{"formula": "NiAgCu6", "sg": "#6", "xc": "r2SCAN meta-GGA", "density of states within about 0.4 eV of the Fermi level [states/eV per atom]": 0.418}
{"formula": "La9In3N2", "sg": "#164", "case": "lead-for-indium substitution (site 2 of 2), on 1 of 6 sublattice sites", "xc": "AM05", "density of states within about 0.4 eV of the Fermi level [states/eV per atom]": 0.901}